first intermediate in the aqueous cleavage of the Si-O bond of Si(OH)3-OSi(CH3)3 (a cluster model of a silylated oxide or low-k film) by water, 3 further explicit waters, in pure water, associative path; at this point: adduct; ωB97M-V/SMD//B3LYP-D4; Si-O Wiberg bond order (bond to the leaving group): 0.59; IAO atomic charge at the Si centre: 1.86 e; intrinsic atomic orbital (IAO) charge of the departing oxygen: -1.03 e
TS1 structure for attack of H3PO4 on Si(OH)3-OSi(OSiH3)3 (a molecular model of SiO2) leading to Si–O cleavage in water, 3 further explicit waters, etchant at 1 mol/L, associative path; at this point: Si-O forms; ωB97M-V/SMD//B3LYP-D4; Si-O Wiberg bond order (bond to the leaving group): 0.64; IAO atomic charge at the Si centre: 1.89 e; intrinsic atomic orbital (IAO) charge of the departing oxygen: -1.00 e; WBI(Si–O, forming): 0.29
the second intermediate in the aqueous cleavage of the Si-O bond of Si(OH)3-OSi(OH)3 (a cluster model of SiO2) by HF, 6 further explicit waters, etchant at 1 mol/L, associative path; at this point: adduct; ωB97M-V/SMD//B3LYP-D4; Si-O Wiberg bond order (bond to the leaving group): 0.36; IAO atomic charge at the Si centre: 1.93 e; intrinsic atomic orbital (IAO) charge of the departing oxygen: -0.87 e; Wiberg bond index of the newly formed Si–F bond: 0.52
the second intermediate in the aqueous cleavage of the Si-O bond of Si(OH)3-OSiH3 (a cluster model of SiO2) by H3PO4, 6 further explicit waters, etchant at 1 mol/L, associative path; at this point: adduct; ωB97M-V/SMD//B3LYP-D4 (remark: a structure keeps a stray imaginary mode); Si-O Wiberg bond order (bond to the leaving group): 0.41; IAO atomic charge at the Si centre: 1.87 e; intrinsic atomic orbital (IAO) charge of the departing oxygen: -0.85 e
first transition state in the aqueous cleavage of the Si-O bond of SiF-O at a corner of the cube Si8O12, whose other corners bear H (a cluster model of SiO2) by water (helped by H3PO4), 3 further explicit waters, etchant at 1 mol/L, associative path; at this point: Si-O forms and H transfer; ωB97M-V/SMD//B3LYP-D4; Si-O Wiberg bond order (bond to the leaving group): 0.66; IAO atomic charge at the Si centre: 1.93 e; intrinsic atomic orbital (IAO) charge of the departing oxygen: -1.01 e; WBI(Si–O, forming): 0.46
the fifth transition state in the aqueous cleavage of the Si-O bond of SiF3-OSiH3 (a cluster model of SiO2) by NH2OH (by its O), 3 further explicit waters, etchant at 1 mol/L, associative path; at this point: H transfer; ωB97M-V/SMD//B3LYP-D4; Si-O Wiberg bond order (bond to the leaving group): 0.47; IAO atomic charge at the Si centre: 1.92 e; intrinsic atomic orbital (IAO) charge of the departing oxygen: -0.93 e
the intermediate in the aqueous cleavage of the Si-O bond of Si(OH)3-OAs(OH)2 (a cluster model of arsenic-doped oxide) by H2PO4⁻, 3 further explicit waters, etchant at 1 mol/L, associative path; at this point: adduct; ωB97M-V/SMD//B3LYP-D4; Si-O Wiberg bond order (bond to the leaving group): 0.57; IAO atomic charge at the Si centre: 1.84 e; intrinsic atomic orbital (IAO) charge of the departing oxygen: -0.97 e
fourth transition state in the aqueous cleavage of the Si-O bond of SiF3-OSi(NH2)3 (a cluster model of silicon oxynitride) by H3PO4, 3 further explicit waters, etchant at 1 mol/L, associative path; at this point: H transfer; ωB97M-V/SMD//B3LYP-D4; Si-O Wiberg bond order (bond to the leaving group): 0.41; IAO atomic charge at the Si centre: 1.94 e; intrinsic atomic orbital (IAO) charge of the departing oxygen: -0.91 e
intermediate in the aqueous cleavage of the Si-O bond of Si(OH)2F-OH by H2PO4⁻, 3 further explicit waters, etchant at 1 mol/L, associative path; at this point: adduct; ωB97M-V/SMD//B3LYP-D4; Si-O Wiberg bond order (bond to the leaving group): 0.66; IAO atomic charge at the Si centre: 1.91 e; intrinsic atomic orbital (IAO) charge of the departing oxygen: -0.88 e